First-principles data

* C10H16CdN6NiO2 (space group C2/c): r2SCAN+rVV10 O 2p orbital occupancy per atom 4.4, centre of gravity of the occupied O 2p states with respect to the top of the valence band -3.66 eV, N 2p orbital occupancy per atom 3.8, centre of gravity of the occupied N 2p states with respect to the top of the valence band -3.66 eV, H 1s orbital occupancy per atom 0.7, centre of gravity of the occupied H 1s states with respect to the top of the valence band -5.21 eV
* V3W3Cr (space group P-1): DFT (r2SCAN) unscreened plasma frequency 4.98 eV, r.m.s. Fermi speed 4.36 ×10⁵ m/s, ρλ 9.88 ×10⁻¹⁶ Ω m², plasma frequency along the direction where it is lowest 4.56 eV, ω_p,max 5.38 eV, ρ_0λ along the best axis 8.76 ×10⁻¹⁶ Ω m²